Simulation summary

As substituting for Si in YRh4Si2 [P42/mnm] (1 in 8) was studied in HISS, where its density of electronic states g(E) within roughly 0.4 eV on either side of the Fermi level equals 0.389 states/eV per atom.
A neutral barium vacancy in BaCe2ZnS5 [#140] (36-atom supercell) was studied in B3LYP, where its calculated energy gap between occupied and unoccupied states equals 0.448 eV, its total spin moment per cell equals 6 Bohr magnetons and its highest spin moment of any atom equals 0.954 Bohr magnetons.
Within PBEsol, RhNiCu2 [#119] is found to have an elastic constant C12 of 178.8 GPa, an elastic constant C13 of 181.3 GPa, an elastic constant C33 of 269.3 GPa, an elastic constant C44 of 112.8 GPa, a highest spin moment of any atom of 0.550 Bohr magnetons and a Poisson's ratio (Hill) of 0.339.
MgHgSe2 [#15] was studied in DD-r²SCANH, where its calculated band gap equals 2.3 eV.
Within r2SCAN, the (110) facet of Ta6Ru5Rh [#12] (slab thickness = 8.1 Å) is found to have a surface energy σ of 3.2 J/m^2.
A thin (001)-oriented layer of La5P4As (≈11-Å-thick layer, film plane {110} in the underlying cubic frame, outermost La exchanged for Sc) was studied in vdW-DF-cx+U, where its density of electronic states g(E) within roughly 0.2 eV on either side of the Fermi level equals 0.612 states/eV per atom.
Tin replacing arsenic in Th3P4-type Th3As4 (1 in every 16 substituted) was studied in TASK, where its reflectance at 589 nm equals 41.67 %, its optical extinction coefficient at a wavelength of 589 nm equals 1.655, its index of refraction at 193 nm equals 2.043 and its optical extinction coefficient at a wavelength of 193 nm equals 2.251.
Within HISS, an ultrathin sheet of HfZrSe3Te [#12] (layer count 3) is found to have a calculated band gap of 0.8 eV.